Simulation summary

| Crystal | Space group | Case | Theory | Distance between the Zn-Se neighbours that the load stretches most (at 17.5% shear strain) [Å] | Distance between the Zn-Se neighbours that the load stretches most (at 21% shear strain) [Å] | Distance between the Zn-Se neighbours that the load stretches most (at 24.5% shear strain) [Å] | Distance between the Zn-Se neighbours that the load stretches most (at 28% shear strain) [Å] | Distance between the Zn-Se neighbours that the load stretches most (at 31.5% shear strain) [Å] | Distance between the Zn-Se neighbours that the load stretches most (at 35% shear strain) [Å] |
|---|---|---|---|---|---|---|---|---|---|
| ZnSe | No. 216 | under (111)[11-2] shear, all other stress components relaxed | DFT-r2SCAN | 2.475 | 2.482 | 2.491 | 2.502 | 2.513 | 2.524 |